Simulation summary

crystal	space group	case	functional	remark	result
pristine rutile TiO₂(110) after substitution of 2 Br for each of 0.9 O/nm²	-	reaction O(surface) + 2 HBr(g) → 2 Br(surface) + H2O(g), 1.15 nm² supercell	HSE06//r²SCAN+rVV10	not checked against measurements; a rebuilt layer, which a real surface needn't reach; sensitive to the slab's thickness	mean energy of reaction for building up this coverage from zero -0.98 eV
orthorhombic Li₂PtH₂	Immm	structure optimized with r2SCAN, axes chosen so that c > b > a	LAK	-	areal ballistic conductance for transport normal to the (001) plane 0.0561 ×10¹⁵ S/m²; areal ballistic conductance for transport normal to the (100) plane 0.359 ×10¹⁵ S/m²; areal ballistic conductance for transport normal to the (010) plane 0.253 ×10¹⁵ S/m²; areal ballistic conductance for transport normal to the (110) plane 0.359 ×10¹⁵ S/m²; areal ballistic conductance for transport normal to the (101) plane 0.344 ×10¹⁵ S/m²; areal ballistic conductance for transport normal to the (011) plane 0.241 ×10¹⁵ S/m²